Calculated properties

When the etch step CHF3(g) → CF2 (on 2 Si) + F (on 1 Si) + H (on 1 Si), with the surface's Si-Si parted (CHF3 breaking its C-F bond) on clean Si(111)-(2×2) adatom–rest-atom surface (1.54 nm² cell) is calculated with transition-state theory on r2SCAN+rVV10 (remark: not checked against measurements), the log10 of the reaction rate per free site (s⁻¹) from the gas at 1 Torr and 25 °C is -9.2, the log10 of the reaction rate per free site (s⁻¹) from the gas at 1 Torr and 250 °C is -4.4, the log10 of the reaction rate per free site (s⁻¹) from the gas at 1 Torr and 600 °C is -1.5, the log10 of the rate constant (s⁻¹) from the adsorbed state at 25 °C is -3.3, the log10 of the rate constant (s⁻¹) from the adsorbed state at 250 °C is 3.1 and the log10 of the rate constant (s⁻¹) from the adsorbed state at 600 °C is 6.6.
When the etch step (*O)3Si(OH) + HCl(g) → (*O)2SiCl(OH) + *OH (HCl breaking the Si-O back bond) on α-quartz SiO₂(101̄0) with 7.6 vicinal silanols per nm² (1.31 nm² cell) is calculated with transition-state theory on RPBE//r2SCAN+rVV10 (remark: r2SCAN+rVV10 missed its lab check on barriers), the log10 of the reaction rate per free site in s⁻¹ from the gas phase at 1 Torr and 25 °C is -41.1, the log10 of the reaction rate per free site in s⁻¹ from the gas phase at 1 Torr and 250 °C is -22.4 and the log10 of the reaction rate per free site in s⁻¹ from the gas phase at 1 Torr and 600 °C is -12.4.
We ran transition-state theory on HSE06-D3(BJ)//r2SCAN+rVV10 on the etch step (*Ge)(*GeH)Ge(OH)2 + H2O(g) → (*Ge)Ge(OH)3 + *GeH2 (H2O breaking the Ge-Ge chain bond; once the site has reacted with 1 H2O) on Ge(110), with one H on each top Ge atom (1.36 nm² cell) (remark: r2SCAN+rVV10 missed its lab check on barriers) and found that its log10 of the reaction rate per free site in s⁻¹ from the gas phase at 1 Torr and 25 °C is -20.0, its log10 of the reaction rate per free site in s⁻¹ from the gas phase at 1 Torr and 250 °C is -10.5, its log10 of the reaction rate per free site in s⁻¹ from the gas phase at 1 Torr and 600 °C is -5.3, its log10 of the rate constant in s⁻¹ for reaction from the adsorbed state at 25 °C is -16.4, its log10 of the rate constant in s⁻¹ for reaction from the adsorbed state at 250 °C is -4.1 and its log10 of the rate constant in s⁻¹ for reaction from the adsorbed state at 600 °C is 2.4.
We ran transition-state theory on HSE06-D3(BJ)//r2SCAN+rVV10 with a ωB97M-V cluster correction on the reaction H2O(g) → OH* + H* (dissociative adsorption; OH goes to the Sn atom and H to the Ge atom) at the two atoms of one dimer (bare Ge and bare Sn) on otherwise H-terminated Ge(001)-(2×1) (2.56 nm² cell) (remark: r2SCAN+rVV10 missed its lab check on barriers) and found that its log10 of the reaction rate per free site in s⁻¹ from the gas at 1 Torr and 300 °C is -2.0, its log10 of the reaction rate per free site in s⁻¹ from the gas at 1 Torr and 400 °C is -1.4, its log10 of the reaction rate per free site in s⁻¹ from the gas at 1 Torr and 500 °C is -0.8, its log10 of the rate constant in s⁻¹ from the adsorbed state at 300 °C is 2.8, its log10 of the rate constant in s⁻¹ from the adsorbed state at 400 °C is 4.1 and its log10 of the rate constant in s⁻¹ from the adsorbed state at 500 °C is 5.2.
When the reaction O-InCl2* + H2O → O-InCl(OH)* + HCl (co-reactant's ligand exchange; following O-H* + InCl3 → O-InCl2* + HCl; the grafted In is bonded to one O and one OH of the surface) on hydroxylated rutile SnO₂(110) at terminal and bridging OH coverages of 4.7 and 4.7 per nm² (1.29 nm² cell) is calculated with transition-state theory on rev-vdW-DF2//r2SCAN+rVV10 (remark: r2SCAN+rVV10 missed its lab check on barriers; sensitive to the slab's thickness; the products lie above the transition state), the log10 of the reaction rate per free site in s⁻¹ from the gas at 1 Torr and 100 °C is -0.2, the log10 of the reaction rate per free site in s⁻¹ from the gas at 1 Torr and 200 °C is 0.1, the log10 of the reaction rate per free site in s⁻¹ from the gas at 1 Torr and 300 °C is 0.4, the log10 of the reaction rate per free site in s⁻¹ from the gas at 1 Torr and 400 °C is 0.6, the log10 of the rate constant in s⁻¹ from the adsorbed state at 100 °C is -0.1 and the log10 of the rate constant in s⁻¹ from the adsorbed state at 200 °C is 2.6.
We ran transition-state theory on HSE06-D3(BJ)//r2SCAN+rVV10 on the reaction GeH4(g) → GeH3* + H* (dissociative adsorption; GeH3 goes to the Ga atom and H to the As atom) at two bonded surface atoms (bare Ga and bare As) on bare GaAs(110) (1.35 nm² cell) (remark: r2SCAN+rVV10 missed its lab check on barriers) and found that its log10 of the reaction rate per free site in s⁻¹ from the gas at 1 Torr and 400 °C is -1.9, its log10 of the reaction rate per free site in s⁻¹ from the gas at 1 Torr and 550 °C is -0.9, its log10 of the reaction rate per free site in s⁻¹ from the gas at 1 Torr and 700 °C is -0.1, its log10 of the rate constant in s⁻¹ from the adsorbed state at 400 °C is 4.1, its log10 of the rate constant in s⁻¹ from the adsorbed state at 550 °C is 5.7 and its log10 of the rate constant in s⁻¹ from the adsorbed state at 700 °C is 6.8.
We ran transition-state theory on HSE06-D3(BJ)//r2SCAN+rVV10 on the etch step (*N)SiF3 + Cl(g) → *N• + SiClF3(g) (Cl• breaking the last Si-N back bond, from the Si side; once the site has reacted with 2 HF) on β-Si₃N₄(0001) facet functionalized with F at 6.0/nm² and NH at 6.0/nm² (1.50 nm² cell) (remark: this method missed its lab check on barriers; semilocal DFT tends to lower or remove radicals' barriers; without the halogen atom's spin-orbit coupling) and found that its log10 of the reaction rate per free site (s⁻¹) from the gas at 1 Torr and 25 °C is -1.0, its log10 of the reaction rate per free site (s⁻¹) from the gas at 1 Torr and 250 °C is 1.0 and its log10 of the reaction rate per free site (s⁻¹) from the gas at 1 Torr and 600 °C is 2.1.
We ran transition-state theory on HSE06-D3(BJ)//r2SCAN+rVV10 on the reaction O-WCl4* + H2O → O-WCl3(OH)* + HCl (co-reactant's ligand exchange; following O-H* + WCl5 → O-WCl4* + HCl; the grafted W is bonded to one O of the surface) on hydroxylated α-Al₂O₃(0001) with 15.3 bridging OH/nm² (1.37 nm² cell) (remark: r2SCAN+rVV10 missed its lab check on barriers) and found that its log10 of the reaction rate per free site in s⁻¹ from the gas at 1 Torr and 100 °C is -2.4, its log10 of the reaction rate per free site in s⁻¹ from the gas at 1 Torr and 200 °C is -1.5, its log10 of the reaction rate per free site in s⁻¹ from the gas at 1 Torr and 300 °C is -1.0, its log10 of the reaction rate per free site in s⁻¹ from the gas at 1 Torr and 400 °C is -0.5, its log10 of the rate constant in s⁻¹ from the adsorbed state at 100 °C is 1.2 and its log10 of the rate constant in s⁻¹ from the adsorbed state at 200 °C is 3.5.